Computed values

According to PBEsol on r2SCAN geometries, interstitial Sn in a-SiN:H with 20 at.% H (defect charge +1, E_F at mid-gap, mean over cells (lowest-energy site in each)) (remark: not checked against measurements; the glass is a bond-switching model; the guest binds to a flaw of the glass in some cells) has a solution energy with respect to elemental bulk Sn of 2.26 eV and an incorporation energy relative to an isolated Sn atom of -1.31 eV. According to RPBE on r2SCAN geometries, a zinc interstitial defect (Zn_i) in molybdenum disilicide in I4/mmm (remark: not checked against measurements; may not be converged with the cell's size) has a Zn defect formation energy (reference: elemental bulk Zn) of 4.69 eV. At the rev-vdW-DF2 on r2SCAN+rVV10 geometries level, one CO molecule in phosphosilicate glass with one P to eight Si (modelled as Si32P4O74) (at one cell's lowest site, centred 3.05 Å from the nearest atom of the undisturbed glass, closest contact O to O 3.08 Å) (remark: not checked against measurements; the glass is a bond-switching model) shows a binding energy of the dissolved species in the host (free gas as zero, negative if bound) of -0.26 eV. At the rev-vdW-DF2 on r2SCAN+rVV10 geometries level, one NO molecule in FSG (SiOF) with 7 at.% F (modeled as Si36F8O68) (most stable location in one simulation box, center-to-nearest-atom distance in undisturbed glass: 3 Å, shortest contact: N···O 3.03 Å) (remark: not checked against measurements; the glass is a bond-switching model; the search can miss sites where the gas takes an electron or reacts) shows a binding energy of the dissolved species in the host (free gas as zero, negative if bound) of -0.29 eV. According to r2SCAN on r2SCAN+rVV10 geometries, one H2 molecule in hydrogenated amorphous carbon (a-C:H) with 36% H (modelled as C96H54) (at one cell's lowest site, centred 2.41 Å from the nearest atom of the undisturbed glass, closest contact H to H 2.23 Å) (remark: not checked against measurements; the glass is a bond-switching model) has a binding energy of the dissolved species in the host (free gas as zero, negative if bound) of -0.01 eV. According to RPBE on r2SCAN geometries, amorphous WSi2 with one added Ta atom (initially placed in the largest voids and relaxed, averaged over sites) (remark: not checked against measurements; a learned potential made the glass) has a solution energy with respect to elemental bulk Ta of -0.45 eV. At the optB86b-vdW on r2SCAN geometries level, a tungsten interstitial defect (W_i) in iridium oxide in P42/mnm (remark: not checked against measurements; it pushes an atom of Ir off its site) shows a W defect formation energy (reference: elemental bulk W) of 2.54 eV. At the DFT (r2SCAN) level, amorphous Ta40W35Si25 with one added Ir atom (initially placed in the largest voids and relaxed, averaged over sites) (remark: not checked against measurements; a learned potential made the glass; the glass settled further at some sites) shows a solution energy with respect to elemental bulk Ir of -0.47 eV. At the rev-vdW-DF2 on r2SCAN+rVV10 geometries level, one CO molecule in low-k organosilicate glass (SiCOH) with a 2:3 CH3:Si ratio (Si27C18O45H54 supercell) (most stable location in one simulation box, center-to-nearest-atom distance in undisturbed glass: 3.08 Å, shortest contact: O···H 2.95 Å) (remark: not checked against measurements; the glass is a bond-switching model) shows a binding energy of the dissolved species in the host (free gas as zero, negative if bound) of -0.22 eV. At the rev-vdW-DF2 on r2SCAN+rVV10 geometries level, one NH3 molecule in organosilicate glass (SiCOH) with CH3/Si = 1/3 (Si30C10O55H30 model) (most stable location in one simulation box, center-to-nearest-atom distance in undisturbed glass: 2.22 Å, shortest contact: N···Si 2.01 Å) (remark: not checked against measurements; the glass is a bond-switching model) shows a binding energy of the dissolved species in the host (free gas as zero, negative if bound) of -0.33 eV. At the r2SCAN on r2SCAN+rVV10 geometries level, one CH4 molecule in organosilicate glass (SiCOH) with one methyl group to each Si (modelled as Si22C22O33H66) (at one cell's lowest site, centred 2.81 Å from the nearest atom of the undisturbed glass, closest contact H to H 2.43 Å) (remark: not checked against measurements; the glass is a bond-switching model) shows a binding energy of the dissolved species in the host (free gas as zero, negative if bound) of -0.08 eV. At the rev-vdW-DF2 on r2SCAN+rVV10 geometries level, one triplet O2 molecule in Si2N2O in the amorphous state (guest in the most stable position of one cell, its centre 2.58 Å from the nearest atom of the empty glass, nearest guest–host pair O–O at 2.54 Å) (remark: not checked against measurements; a learned potential made the glass; the search can miss sites where the gas takes an electron or reacts) shows a binding energy of the dissolved species in the host (free gas as zero, negative if bound) of 0.10 eV. According to PBE0-D3(BJ) on r2SCAN+rVV10 geometries, one CH4 molecule in Si4O5N2 in the amorphous state (most stable location in one simulation box, center-to-nearest-atom distance in undisturbed glass: 2.84 Å, shortest contact: H···O 2.54 Å) (remark: not checked against measurements; a learned potential made the glass) has a binding energy of the dissolved species in the host (free gas as zero, negative if bound) of -0.10 eV. According to RPBE on r2SCAN geometries, cobalt substituting for titanium (CoTi) in titanium nitride in Fm-3m (rich limits from the elemental reference phases or the onset of spontaneous vacancy formation, neglecting secondary compound phases) (remark: not checked against measurements) has an E_sol(Co), Ti-rich, μ_Co = E_bulk(Co) of 2.89 eV and an E_sol(Co), N-rich, μ_Co = E_bulk(Co) of 1.13 eV. At the r2SCAN+rVV10 on rescaled r2SCAN geometries level, the bound O–vacancy pair, with the vacancy on the Al site, in Al3Ni2 in P-3m1 (the lowest of the inequivalent Al sites, O next to 3 Al, one Ni atom moved from its own site to a site of Al, including the vacancy's formation, O taken from O2 gas, removed Al referred to the pure element) (remark: not checked against measurements) shows an E_sol (no ZPE) of -0.19 eV and a heat of solution with the ZPE correction calculated in r2SCAN of -0.16 eV. According to DFT (r2SCAN), an extra In atom in amorphous Ta36Si14N50 (relaxed from the largest voids, mean over sites) (remark: not checked against measurements; a learned potential made the glass; the glass settled further at some sites) has a solution energy with respect to elemental bulk In of 1.59 eV. According to r2SCAN on r2SCAN+rVV10 geometries, one N2 molecule in hydrogenated amorphous silicon carbonitride (a-SiCN:H, 39 at.% H, Si36N22C28H54 cell) (most stable location in one simulation box, center-to-nearest-atom distance in undisturbed glass: 2.75 Å, shortest contact: N···H 2.65 Å) (remark: not checked against measurements; the glass is a bond-switching model) has a binding energy of the dissolved species in the host (free gas as zero, negative if bound) of -0.04 eV. According to PBEsol on r2SCAN geometries, silver substituting for tantalum (AgTa) in tantalum disilicide in P6222 (rich limits from the elemental reference phases or the onset of spontaneous vacancy formation, neglecting secondary compound phases) (remark: not checked against measurements) has an E_sol(Ag), Ta-rich, μ_Ag = E_bulk(Ag) of 3.69 eV and an E_sol(Ag), Si-rich, μ_Ag = E_bulk(Ag) of 1.95 eV. According to r2SCAN+rVV10 on rescaled r2SCAN geometries, a hydrogen interstitial defect (H_i) in hafnium in P63/mmc (minimum-energy configuration, H uptake from H2 gas) has an E_sol (no ZPE) of -0.47 eV and a heat of solution with the ZPE correction calculated in r2SCAN of -0.38 eV. At the optB86b-vdW on r2SCAN geometries level, tungsten at a substitutional site (WZr) in zirconium in P63/mmc (remark: not checked against measurements) shows a W defect formation energy (reference: elemental bulk W) of 1.36 eV. According to HSE06 on r2SCAN geometries, interstitial Sb in a-SiN:H with 20 at.% H (defect charge +1, E_F at mid-gap, mean over cells (lowest-energy site in each)) (remark: not checked against measurements; the glass is a bond-switching model; the guest binds to a flaw of the glass in some cells) has an incorporation energy relative to an isolated Sb atom of -0.02 eV. At the DFT (r2SCAN) level, the bound P–vacancy pair, with the vacancy on the Ti site, in titanium disilicide in Fddd (P coordinated by 7 Si and 4 Ti, one Si displaced from its own site onto the Ti sublattice, vacancy formation energy included, P supplied by PH3 with H2 released, removed Ti referenced to elemental Ti) (remark: not checked against measurements) shows an E_sol (no ZPE) of 4.27 eV and a zero-point-corrected energy of solution ΔE_sol of 4.08 eV. According to HSE06 on r2SCAN geometries, amorphous InGaZnO4 with one added Cu atom (defect charge +2, E_F at mid-gap, mean over cells (lowest-energy site in each)) (remark: not checked against measurements; a learned potential made the glass) has an incorporation energy relative to an isolated Cu atom of -4.62 eV. According to DD-PBE0 on r2SCAN geometries, amorphous Al3O3N with one added Ru atom (defect charge +2, E_F at mid-gap, mean over cells (lowest-energy site in each)) (remark: not checked against measurements; a learned potential made the glass) has an incorporation energy relative to an isolated Ru atom of -2.31 eV.